DFT results

When C<sub>13</sub>H<sub>16</sub>FNO (P2<sub>1</sub>, monoclinic) is calculated with r2SCAN+rVV10, the quadrupole coupling size (N) is 3.48 MHz, the highest NQR line (N) is 2.83 MHz, the field gradient Vzz (F) is 27.3 ×10²¹ V/m² and the field gradient's asymmetry (F) is 0.18.